Task: estimate the DFT-r2SCAN result for GaTiCu2 in Fm-3m, no. 225.
Answer: abs. cross section per particle volume (small sphere in water, 400–700 nm) 13 μm²/μm³ and abs. cross section per particle volume (small sphere in water, 700–1350 nm) 6.8 μm²/μm³